Calculated properties

Crystal	System	Functional	Remark	Result
tetragonal (P42/nmc) Hf0.5Zr0.5O2 with Gd on 12.5% of the cation sites, Ti on 6.25% of the cation sites and compensating vacancies on 3.12% of the O sites	stress-free, one quasi-random Hf13Zr13Gd4Ti2O62 cell	DFT (PBEsol)	the same calculation in r2SCAN+rVV10 missed its lab check; the tetragonal cell is distorted, and is tetragonal only on average	mean static permittivity (at fixed strain) 34.0; lowest principal static permittivity (at fixed strain) 22.9; middle principal static permittivity (at fixed strain) 36.7; highest principal static permittivity (at fixed strain) 42.3
Hf$_{0.5}$Zr$_{0.5}$O$_2$ in the tetragonal P42/nmc structure with Sc replacing 6.25% of the cations, charge-balanced by vacancies on 1.56% of the O sites	+3% biaxial strain relative to the polar phase's (111) plane, lowest-energy orientation for this phase, one Hf$_{15}$Zr$_{15}$Sc$_2$O$_{63}$ SQS cell	DFT-LDA	the same calculation in r2SCAN+rVV10 missed its lab check; the tetragonal cell is distorted, and is tetragonal only on average	mean static permittivity (at fixed strain) 26.9; static permittivity normal to the film (at fixed strain, with its fourfold axis at about 55° to the film's normal) 23.5; lowest principal static permittivity (at fixed strain) 21.0; middle principal static permittivity (at fixed strain) 28.8; highest principal static permittivity (at fixed strain) 30.9
monoclinic (P21/c) HfO2 with Zr on 75% of the cation sites, with the dopants filling adjacent cation planes in turn, normal to the polar phase's b axis	stress-free, Zr24Hf8O64 cell	DFT (PBEsol)	-	mean static permittivity (at fixed strain) 20.0; lowest principal static permittivity (at fixed strain) 16.4; middle principal static permittivity (at fixed strain) 20.8; highest principal static permittivity (at fixed strain) 22.9
rutile polymorph of TiO$_2$	(110) film at -1% biaxial strain, space group Cmmm, the ideal rutile cell's axes a ≤ b, single domain at 0 K and fixed strain	DFT-LDA	the same calculation in r2SCAN+rVV10 missed its lab check; its symmetry isn't settled; undoped rutile TiO2 comes out much too soft	mean static permittivity 205; static permittivity normal to the film 305; static permittivity along a 198; static permittivity along b 198; static permittivity along c 220
P21/c phase of HfO$_2$	in-plane lattice fixed to the polar phase's (111) plane at 0% biaxial strain, most stable orientation of this phase	r2SCAN meta-GGA	not checked against measurements; the monoclinic phase is strongly distorted	mean static permittivity (at fixed strain) 25.4; static permittivity normal to the film (at fixed strain, with its long axis at about 55° to the film's normal, its twofold axis at about 55° to the film's normal and the normal within its acute angle) 20.7; mean optical permittivity 4.53; lowest principal static permittivity (at fixed strain) 15.3; middle principal static permittivity (at fixed strain) 23.2; highest principal static permittivity (at fixed strain) 37.8
Ge-substituted Pca2₁ Hf$_{0.5}$Zr$_{0.5}$O$_2$, 6.25% of cation sites	(111) film, equibiaxial strain 0%, one SQS realization, cell contents Hf$_{15}$Zr$_{15}$Ge$_2$O$_{64}$	DFT (PBEsol)	not checked against measurements	mean static permittivity (at fixed strain) 25.3; static permittivity normal to the film (at fixed strain) 26.1; mean optical permittivity 5.28; static permittivity along the long axis a (at fixed strain) 20.7; static permittivity along b (at fixed strain) 27.9; static permittivity along the polar axis c (at fixed strain) 27.2
Hf$_{0.5}$Zr$_{0.5}$O$_2$ in the tetragonal P42/nmc structure with Y replacing 12.5% of the cations, charge-balanced by vacancies on 3.12% of the O sites	+2% biaxial strain relative to the polar phase's (001) plane, lowest-energy orientation for this phase, one Hf$_{14}$Zr$_{14}$Y$_4$O$_{62}$ SQS cell	r²SCAN+rVV10	this method missed its lab check; the tetragonal cell is distorted, and is tetragonal only on average	mean static permittivity (at fixed strain) 30.0; static permittivity normal to the film (at fixed strain, with its fourfold axis in the film's plane) 32.4; lowest principal static permittivity (at fixed strain) 23.4; middle principal static permittivity (at fixed strain) 31.6; highest principal static permittivity (at fixed strain) 34.8
rock-salt MgO	(001) film clamped to the lattice of TiN, space group I4/mmm, pseudocubic axes a ≤ b, single domain at 0 K and fixed strain	r²SCAN+rVV10 with PBEsol's Born charges and ε∞	not checked against measurements; functionals give different space groups; r2SCAN+rVV10 misses the rise in permittivity seen in real (Be,Mg)O films	mean static permittivity 9.85; static permittivity normal to the film 8.75; static permittivity along a 10.4; static permittivity along b 10.4; static permittivity along c 8.75
monoclinic P21/c Hf$_{0.5}$Zr$_{0.5}$O$_2$ with 6.25% cation-site Mg doping and 3.12% of O sites vacant for charge compensation	0% biaxial strain relative to the polar phase's (001) plane, lowest-energy orientation for this phase, one Hf$_{15}$Zr$_{15}$Mg$_2$O$_{62}$ SQS cell	DFT-LDA	not checked against measurements	mean static permittivity (at fixed strain) 17.5; static permittivity normal to the film (at fixed strain, with its long axis along the film's normal and its twofold axis in the film's plane) 15.1; mean optical permittivity 4.99; lowest principal static permittivity (at fixed strain) 15.1; middle principal static permittivity (at fixed strain) 18.7; highest principal static permittivity (at fixed strain) 18.9
Sr-site-substituted SrTiO$_3$ in the perovskite structure (5 Ca per 8 f.u.)	one quasi-random cell, stress-free, space group Pm, pseudocubic axes a ≤ b ≤ c, single domain at 0 K and fixed strain	r²SCAN+rVV10 with PBEsol's Born charges and ε∞	this method missed its lab check; the perovskite cell's tilts and polarity may come from its cation order; the cell is polar, so this may be a frozen ferroelectric's response; omits the quantum motion that keeps real SrTiO3 non-polar	mean static permittivity 209; static permittivity along a 338; static permittivity along b 146; static permittivity along c 143
tetragonal (P42/nmc) ZrO2 with Ce on 12.5% of the cation sites, with the dopants filling adjacent cation planes in turn, normal to the polar phase's b axis	stress-free, Zr28Ce4O64 cell	r²SCAN+rVV10	this method missed its lab check	mean static permittivity (at fixed strain) 47.0; lowest principal static permittivity (at fixed strain) 20.7; middle principal static permittivity (at fixed strain) 57.0; highest principal static permittivity (at fixed strain) 63.2
anatase polymorph of TiO$_2$ with 1 Mg and 2 Ta incorporated substitutionally at Ti sites for every 16 formula units	lowest-energy arrangement identified, zero stress, space group P$\bar{4}$m2, ideal anatase setting with a ≤ b, monodomain, clamped (constant-strain) response at 0 K	DFT (PBEsol)	the same calculation in r2SCAN+rVV10 missed its lab check	mean static permittivity 50.3; static permittivity along a 63.2; static permittivity along b 63.2; static permittivity along c 24.5
tetragonal (P42/nmc) HfO2 with Si on 6.25% of the cation sites	clamped to the polar phase's (001) plane at -2% biaxial strain, in its own lowest orientation, one quasi-random Hf30Si2O64 cell	DFT (PBEsol)	the same calculation in r2SCAN+rVV10 missed its lab check; the tetragonal cell is distorted, and is tetragonal only on average	mean static permittivity (at fixed strain) 24.6; static permittivity normal to the film (at fixed strain, with its fourfold axis along the film's normal) 19.7; lowest principal static permittivity (at fixed strain) 19.2; middle principal static permittivity (at fixed strain) 23.6; highest principal static permittivity (at fixed strain) 31.1
vacancy-compensated Mg-doped Pca2₁ Hf$_{0.5}$Zr$_{0.5}$O$_2$, Mg on 3.12% of cation sites and vacancies on 1.56% of O sites	(111) film, equibiaxial strain -3%, one SQS realization, cell contents Zr$_{16}$Hf$_{15}$MgO$_{63}$	DFT (PBEsol)	not checked against measurements	mean static permittivity (at fixed strain) 23.4; static permittivity normal to the film (at fixed strain) 25.4; mean optical permittivity 5.26; static permittivity along the long axis a (at fixed strain) 19.7; static permittivity along b (at fixed strain) 24.1; static permittivity along the polar axis c (at fixed strain) 26.5
anatase TiO2 with 2 Ga for Ti and 1 W for Ti in 8 formula units	lowest arrangement found, stress-free, space group Cm, the ideal anatase cell's axes a ≤ b, single domain at 0 K and fixed strain	DFT (PBEsol)	the same calculation in r2SCAN+rVV10 missed its lab check	mean static permittivity 36.7; static permittivity along a 42.4; static permittivity along b 46.3; static permittivity along c 21.3
monoclinic (P21/c) HfO2 with Sc on 12.5% of the cation sites and compensating vacancies on 3.12% of the O sites	stress-free, one quasi-random Hf28Sc4O62 cell	r2SCAN meta-GGA	-	mean static permittivity (at fixed strain) 17.2; lowest principal static permittivity (at fixed strain) 14.8; middle principal static permittivity (at fixed strain) 18.0; highest principal static permittivity (at fixed strain) 18.8